We ran DFT (r2SCAN) on PbSnO2 (space group No. 99) and found that its bulk modulus is 34 GPa. We ran DFT (r2SCAN) on Sr2NiPdH6 (space group No. 225) and found that its width of the hyperbolic range of photon energy is 0.00 eV, its chroma C* is 8, its lightness L* is 54, its redness a* is 7, its yellowness b* is 5 and its least plasma energy over polarisations is 4.40 eV. When BC2As (space group No. 122) (temperature: 300, grain: 20) is calculated with Boltzmann equation in r²SCAN, the mean lattice thermal conductivity at 300 K by the Boltzmann equation in r2SCAN is 184.71 W/(m K), the lattice thermal conductivity in its worst direction at 300 K by the Boltzmann equation in r2SCAN is 182.48 W/(m K), the ratio of the best direction's lattice thermal conductivity to the worst's at 300 K by the Boltzmann equation in r2SCAN is 1.02, the mean width of the phonons, as a share of their frequency, at 300 K by the Boltzmann equation in r2SCAN is 0.10 %, the share of the lattice thermal conductivity that is tunnelling between modes at 300 K by the Boltzmann equation in r2SCAN is 0.00 % and the mean lattice thermal conductivity in r2SCAN at 300 K in grains of 20 nm is 13.0 W/(m K). We ran r²SCAN+rVV10 on Pt3AuIn7Sn (space group No. 160) and found that its bulk modulus is 105 GPa. We ran DFT (r2SCAN) on CuSc2InS4 (space group No. 160) and found that its bulk modulus is 62 GPa. When NaTl-type LiZn (space group Fd-3m) is calculated with DFT (r2SCAN), the shear modulus is 30 GPa and the Young's modulus is 75 GPa. When KNaTaWO6 (space group No. 166) is calculated with DFT (r2SCAN), the calculated band gap is 0.00 eV. We ran r²SCAN+U, with PBEsol+U's ε∞ on Be19CrO20 (space group No. 131) and found that its highest vibration at Γ, with the longitudinal shift is 1100 cm⁻¹ and its width of negative permittivity between 770 and 1250 cm⁻¹ is 264 cm⁻¹.